DFT results

## rhombohedral MgHgO₂ in #166, -1% [1-100] uniaxial strain
DFT-PBEsol results
remark: without LO-TO splitting
highest phonon wavenumber at q = 0 (without LO–TO splitting): 667 1/cm

## tetragonal PtNiCu₆ in #123
MACE-MPA-0 (machine-learned potential) results
remark: without LO-TO splitting
highest phonon wavenumber at q = 0 (without LO–TO splitting): 234 1/cm

## Ti3SO5 in P31m
r2SCAN+D3(BJ) results
remark: without LO-TO splitting
highest phonon wavenumber at q = 0 (without LO–TO splitting): 637 1/cm

## Cu3Au-type Ni₃Sn, +1.6% [001] uniaxial strain
DFT-HSE06 results
remark: without LO-TO splitting
highest phonon wavenumber at q = 0 (without LO–TO splitting): 256 1/cm

## trigonal Ge₆SiC in #156, +1.5% equibiaxial strain in (0001)
DFT (LDA) results
remark: without LO-TO splitting
highest phonon wavenumber at q = 0 (without LO–TO splitting): 655 1/cm

## monoclinic Na₃LiSr₂O₄ in #8, -1% equibiaxial strain in (100)
DFT-r2SCAN results
remark: without LO-TO splitting
highest phonon wavenumber at q = 0 (without LO–TO splitting): 484 1/cm

## tetragonal Hf₂ZrRh in #123, +1.6% [110] uniaxial strain
DFT-PBEsol results
remark: without LO-TO splitting
highest phonon wavenumber at q = 0 (without LO–TO splitting): 189 1/cm

## tetragonal BaMg₆Al₂ in #123
PET-OMat-S (machine-learned potential) results
remark: without LO-TO splitting
highest phonon wavenumber at q = 0 (without LO–TO splitting): 287 1/cm

## trigonal Ga₃Al₂BAs₆ in #156
PET-OMAD-S (machine-learned potential) results
remark: without LO-TO splitting
highest phonon wavenumber at q = 0 (without LO–TO splitting): 620 1/cm

## trigonal HgSnSe in #156
HISS results
remark: without LO-TO splitting
highest phonon wavenumber at q = 0 (without LO–TO splitting): 157 1/cm

## Hf2RuAu in Fm-3m
DFT (LDA) results
remark: without LO-TO splitting
highest phonon wavenumber at q = 0 (without LO–TO splitting): 139 1/cm

## Mg2HgZnTe4 in Pmm2, +0.8% biaxial strain in the (100) plane
r2SCAN+D3(BJ) results
remark: without LO-TO splitting
highest phonon wavenumber at q = 0 (without LO–TO splitting): 266 1/cm

## Sn2TaSe4Te2 in C2/m, +1% biaxial strain in the (001) plane
r2SCAN+D3(BJ) results
remark: without LO-TO splitting
highest phonon wavenumber at q = 0 (without LO–TO splitting): 216 1/cm

## orthorhombic Al₅PAs₃Sb in #44
GFN1-xTB (tight binding) results
remark: without LO-TO splitting
highest phonon wavenumber at q = 0 (without LO–TO splitting): 415 1/cm

## orthorhombic TaW₂Ti in #44
DFT-HSE06 results
remark: without LO-TO splitting
highest phonon wavenumber at q = 0 (without LO–TO splitting): 261 1/cm

## tetragonal LaAuZn₂Ga in #119
SevenNet-l3i5 (machine-learned potential) results
remark: without LO-TO splitting
highest phonon wavenumber at q = 0 (without LO–TO splitting): 193 1/cm